{"compound": "layered hexagonal (held flat) AlN with Mg on 8.33% of the cation sites and Si on 8.33% of the cation sites", "system": "clamped to the wurtzite phase's (0001) plane at 0% biaxial strain, one quasi-random Al40Mg4Si4N48 cell", "method": "LDA", "remark": "the same calculation in HSE06 missed its lab check", "computed band gap (counting any defect levels) [eV]": 3.36}